In the lab, MoO3 (Pnma) shows an ionisation energy of 9.5 eV. When a nanosheet of molybdenum trioxide-II (space group P2_1/m) (2 layers) is calculated with vdW-DF2, the ionisation energy is 8.66 eV.
We ran DFT (PBEsol) on a neutral Ga vacancy in Au5Ga (space group R32) (24-atom cell) and found that its electronic DOS in a window of about ±0.4 eV centered on the Fermi energy is 0.342 states/eV per atom.
We ran SevenNet-l3i5 (machine-learned potential) on a (0 1 0)-oriented surface of silver copper oxide (AgCuO2) (space group C2/m) (7.1 Å film) and found that its E_surf is 1.35 J m-2.
When a nanosheet of manganese zinc chloride (MnZnCl4) (space group C2/m) (2 layers) is calculated with B3LYP, the magnetization M is 0.83 μ_B/atom.
We ran r2SCAN meta-GGA on the Al_Sn defect in SnSi5C6 (space group Cm) (1 in 4) (remark: doubtful: it includes the strain energy of another functional's geometry) and found that its ΔE_sub is -1.67 eV.
When niobium tungsten sulfide (NbWS4) (space group Cm) is calculated with PBE+D3(BJ), the formation energy per atom is -1.07 eV/atom.
We ran DFT (PBE) on the (11-20) surface of CdGePAs (space group R3m) (6.1 Å film) and found that its vacuum work function is 5.01 eV.
We ran HSE06 hybrid DFT on a (11-20)-oriented surface of lead cadmium sulfide (Pb3CdS4) (space group R-3m) (6.1 Å film) and found that its ionisation energy is 5.09 eV.
We ran PBE+D3 on a nanosheet of paraguanajuatite (bismuth selenide) (1 layer) and found that its ionisation energy is 6.02 eV.
When Cd substituting for Al (14-fold site) in IrCu2Al3 (space group C2/m) (1 in 12) is calculated with PET-OMAD-S (machine-learned potential), the ΔE_sub is 0.81 eV.
We ran r2SCAN meta-GGA on a (0 1 0)-oriented surface of indium gallium aluminum phosphide (InGaAlP3) (space group Cm) (7.9 Å film) and found that its ionisation energy is 5.71 eV.
When the neutral Mg_Cd defect in a sheet of magnesium cadmium iodide (MgCdI4) (36-atom cell) is calculated with DFT (PBEsol), the ionisation energy is 6.31 eV.
We ran DFT (PBEsol) on the neutral V_Fe defect in intermetallic FeMn (space group Pm-3m) (32-atom cell) and found that its electronic DOS in a window of about ±0.4 eV centered on the Fermi energy is 1.399 states/eV per atom, its spin polarisation near the Fermi level is 51.35 %, its total spin magnetic moment of the cell is 46.05 μ_B and its largest single-site spin moment (m_max) is 1.612 μ_B.
When a (1 0 0)-oriented surface of SnPb2SeTe2 (space group Imm2) (4.4 Å film) is calculated with r2SCAN meta-GGA, the ionisation energy is 4.54 eV.
We ran PBE+D4 on a nanosheet of As4S3Se3 (space group Cm) (1 layer) and found that its harmonic average of the effective mass of holes over crystal directions is 0.422 m_0.
We ran r2SCAN meta-GGA on a neutral N interstitial in hcp Hf (space group P63/mmc) (36-atom cell, from the pure elements) (remark: doubtful: it includes the strain energy of another functional's geometry) and found that its formation energy is -4.40 eV.